First-principles data

unsaturated bond on a Si atom bonded to three C atoms, close to the interface of SiO₂ on 4H-SiC(112̄0), 0.8 Å into the 4H-SiC from interface 2, total charge 0, reaction: Si-H → H in one of that atom's back bonds | HSE06 (remark: one path at one site in one model; this method missed its lab check) | forward barrier 3.43 eV | reverse barrier 0.21 eV | reaction energy (final less initial state) 3.23 eV
a regular Al-O bond near the interface of amorphous Al2O3 on amorphous InGa3Zn2O8, 0.8 Å into the amorphous Al2O3 from interface 2, total charge 0, reaction: Al-O + H2 → Al-H + H-O | r²SCAN+rVV10 (remark: one path at one site in one model; not checked against measurements) | forward barrier 0.28 eV | reverse barrier 0.14 eV | reaction energy (final less initial state) 0.13 eV
near-interface O vacancy in Si₄O₅N₂/Si(001), 0.3 Å into the amorphous Si4O5N2 from interface 1, total charge 0, reaction: Si-Si + HF → Si-F + H-Si | RPBE (remark: one path at one site in one model; the reactants have a lower arrangement; not checked against measurements) | forward barrier 0.36 eV | reaction energy (final less initial state) -1.95 eV
a Ge dangling bond (backed by two Ge and one O) near the interface of Al2O3 on Ge(001), 0.3 Å into the Ge from interface 2, the lower (001) face of Ge against Al2O3, total charge 0, reaction: Ge• + HF → Ge-F + H | r²SCAN+rVV10 (remark: one path at one site in one model; the released atom ends up bonded, not free; the start was held apart, and is no minimum; a doubtful saddle; no saddle lies above both ends; not checked against measurements) | forward barrier 0.00 eV
Si₂Ge-back-bonded Ge dangling bond near the interface of SiO₂ with strain-free Si₀.₇₅Ge₀.₂₅(001), 1.4 Å into the Si0.75Ge0.25 from interface 1, total charge 0, reaction: Ge• + H2 → Ge-H + H | HSE06 (remark: one path at one site in one model; the released atom ends up bonded, not free; an end point may not be fully relaxed; the reactants have a lower arrangement; this method missed its lab check) | forward barrier 1.32 eV | reaction energy (final less initial state) 0.41 eV
vacant O site near the boundary between non-crystalline Al₂O₃ and non-crystalline InGaZn₄O₇, 6.7 Å into the amorphous InGaZn4O7 from interface 2, total charge 0, reaction: the O vacancy + H2 → 2 H on its cations | r²SCAN+rVV10 (remark: one path at one site in one model; not checked against measurements) | forward barrier 0.76 eV
SiO₂ on a Si(110) substrate, Si dangling bond (backed by three Si, a centre of the Pb family) near the interface, 0.9 Å into the Si from interface 1, total charge 0, reaction: Si• + HF → Si-F + H | r2SCAN (remark: one path at one site in one model; the released atom ends up bonded, not free; not checked against measurements) | forward barrier 1.03 eV | reverse barrier 1.23 eV | reaction energy (final less initial state) -0.20 eV
near-interface regular oxygen atom, a-HfO₂ on a-InGaZn₄O₇, 0.6 Å into the amorphous InGaZn4O7 from interface 1, total charge +1, reaction: O-H → H on another O, sought towards the channel's middle | HISS (remark: one path at one site in one model; not checked against measurements) | forward barrier 0.11 eV | reverse barrier 0.18 eV | reaction energy (final less initial state) -0.06 eV
vacant O site near the boundary between non-crystalline Al₂O₃ and non-crystalline In₃GaZn₂O₈, 6.6 Å into the amorphous In3GaZn2O8 from interface 2, total charge +2, reaction: H in the O vacancy + H on a nearby anion → the vacancy + H2 | r2SCAN (remark: one path at one site in one model; not checked against measurements) | forward barrier 1.32 eV | reverse barrier 0.17 eV | reaction energy (final less initial state) 1.15 eV
near-interface regular oxygen atom, a-SiO₂ on a-InGaZnO₄, 1.6 Å into the amorphous SiO2 from interface 1, total charge +1, reaction: O-H → H on another O, sought towards the channel's middle | HISS (remark: one path at one site in one model; not checked against measurements) | forward barrier 0.18 eV | reverse barrier 0.53 eV | reaction energy (final less initial state) -0.35 eV
N dangling bond (backed by two Ga and one Al) near the interface of Si₃N₄ on the polar faces of Al₀.₂₅Ga₀.₇₅N, 1.0 Å into the Al0.25Ga0.75N from interface 2, the N face, (000-1), of Al0.25Ga0.75N against Si3N4, total charge +1, reaction: N-H + H on an anion → bare N + H2 | r2SCAN (remark: one path at one site in one model; the bonds that change differ from those named; a doubtful saddle; no saddle lies above both ends; more than one step, with one saddle converged; the path dips below its start; a lower spin state wasn't relaxed; not checked against measurements) | forward barrier 4.03 eV
near-interface As dangling bond back-bonded to one Al, one Ga and one In in Al₂O₃/As-terminated In₀.₅Ga₀.₅As(001), 1.1 Å into the In0.5Ga0.5As from interface 1, the upper As-terminated (001) face of In0.5Ga0.5As against Al2O3, total charge +1, reaction: As-H + H in a bond of the channel → bare As + H2 | HSE06 (remark: one path at one site in one model; the bonds that change differ from those named; not checked against measurements) | forward barrier 1.37 eV | reverse barrier 1.08 eV | reaction energy (final less initial state) 0.28 eV
vacant O site near the boundary between non-crystalline HfO₂ and non-crystalline Al₂O₃, 0.9 Å into the amorphous HfO2 from interface 1, total charge 0, reaction: among the atoms of the O vacancy + H2, a step that breaks Hf-H, Hf-H and Al-H and forms Hf-H, Hf-H and Al-H | r2SCAN (remark: one path at one site in one model; a more direct path may be much lower; not checked against measurements) | forward barrier 1.81 eV | reverse barrier 1.81 eV
near-interface N dangling bond back-bonded to three Ga atoms in SiO₂/GaN(11̄00), 0.7 Å into the GaN from interface 2, total charge 0, reaction: N• + H2 → N-H + H | r2SCAN (remark: one path at one site in one model; not checked against measurements) | forward barrier 0.20 eV | reverse barrier 0.51 eV | reaction energy (final less initial state) -0.32 eV
near-interface regular oxygen atom, a-HfO₂ on a-In₂O₃, 2.0 Å into the amorphous HfO2 from interface 1, total charge +1, reaction: O-H → H on another O, sought towards the channel's middle | r2SCAN (remark: one path at one site in one model; not checked against measurements) | forward barrier 0.35 eV | reverse barrier 1.52 eV | reaction energy (final less initial state) -1.17 eV
regular Si-O bond near the interface of HfO2/SiO2 on Si0.75Ge0.25(001) strained to Si, 0.5 Å into the amorphous SiO2 from interface 1, the upper (001) face of Si0.75Ge0.25 against SiO2, total charge 0, reaction: Si-O + NH3 → Si-NH2 + H-O | r2SCAN (remark: one path at one site in one model; not checked against measurements) | forward barrier 3.12 eV
a Si dangling bond (backed by two Si and one O) near the interface of HfO2/SiO2 on Si(001), 0.5 Å into the Si from interface 4, the lower (001) face of Si against SiO2, total charge 0, reaction: Si-H + HCl → Si-Cl + H2 | HSE06 (remark: one path at one site in one model; not checked against measurements) | forward barrier 1.14 eV | reverse barrier 1.40 eV | reaction energy (final less initial state) -0.27 eV
a Si dangling bond (backed by three Si) near the interface of Si2N2O on Si(001), 1.0 Å into the Si from interface 2, total charge 0, reaction: Si• + H2 → Si-H + H | HSE06 (remark: one path at one site in one model; the released atom ends up bonded, not free; an end point may not be fully relaxed; this method missed its lab check) | forward barrier 0.82 eV
near-interface N dangling bond back-bonded to three Ga atoms in Si₃N₄/GaN(11̄00), 1.0 Å into the GaN from interface 2, total charge 0, reaction: N• + H2 → N-H + H | r2SCAN (remark: one path at one site in one model; the start was held apart, and is no minimum; a doubtful saddle; no saddle lies above both ends; more than one step, with one saddle converged; not checked against measurements) | forward barrier 0.00 eV
Ge DB backed by three Ge atoms near the Ge(001)/GeO₂ interface, 0.9 Å into the Ge from interface 1, total charge 0, reaction: Ge-H + H2O → Ge-OH + H2 | RPBE (remark: one path at one site in one model; not checked against measurements) | forward barrier 1.76 eV
normal Al-O bond near the interface of a-Al₂O₃ on a-SiO₂, 0.6 Å into the amorphous Al2O3 from interface 1, total charge 0, reaction: Al-O + H2O → Al-OH + H-O | r²SCAN+rVV10 (remark: one path at one site in one model; the bonds that change differ from those named; an end point may not be fully relaxed; more than one step, with one saddle converged; not checked against measurements) | forward barrier 1.17 eV
a Si dangling bond (backed by two Si and one Ge) near the interface of SiO2 on Si0.5Ge0.5(001) strained to Si, 0.8 Å into the Si0.5Ge0.5 from interface 2, total charge 0, reaction: Si• + H2O → Si-OH + H | HSE06 (remark: one path at one site in one model; the bonds that change differ from those named; the released atom ends up bonded, not free; an end point may not be fully relaxed; not checked against measurements) | forward barrier 1.14 eV | reverse barrier 1.58 eV | reaction energy (final less initial state) -0.44 eV
an O vacancy near the interface of amorphous HfO2 on amorphous SiO2, 1.2 Å into the amorphous HfO2 from interface 1, total charge +1, reaction: H in the O vacancy → the vacancy + H on a nearby anion | r2SCAN (remark: one path at one site in one model; not checked against measurements) | forward barrier 3.05 eV
Si DB backed by three Si atoms near the Si(001)/HfO₂ interface, 0.6 Å into the Si from interface 1, the upper (001) face of Si against HfO2, total charge 0, reaction: among the atoms of Si• + HF, a step that breaks Si-Si, Hf-F and O-H and forms Si-F, Si-H and O-Hf | RPBE (remark: one path at one site in one model; a more direct path may be much lower; an end point may not be fully relaxed; more than one step, with one saddle converged; not checked against measurements) | forward barrier 1.35 eV